1. adatom of O on free-standing monolayer ZrNCl (β): r²SCAN+rVV10 with spin–orbit coupling (remark: one charge is never the lowest in HSE06 (negative U); such values missed their lab check) double acceptor level (−/2−) above Ev 2.32 eV, double acceptor level (−/2−) below Ec -0.13 eV, defect level ε(-1/-2) with respect to the vacuum level -4.62 eV
2. electron-impact dissociative attachment of WOF₄ gas forming WOF₃ and F⁻: ωB97M-V//ωB97X-D3(BJ) (remark: not checked against measurements) thermochemical threshold at 0 K 2.13 eV
3. the gas-phase dissociative electron attachment e⁻ + AlH(PH3) → AlH⁻ + PH3: ωB97M-V//ωB97X-D3(BJ) (remark: not checked against measurements) thermochemical threshold at 0 K 0.14 eV
4. the reaction CH4* → CH3* + H* on Si-terminated NiSi2(111): optB88-vdW//rev-vdW-DF2 (remark: the same calculation in rev-vdW-DF2 missed its lab check) intrinsic activation energy of the surface step, from the adsorbed reactant 1.72 eV, transition-state energy referenced to the vapor-phase reactant 1.56 eV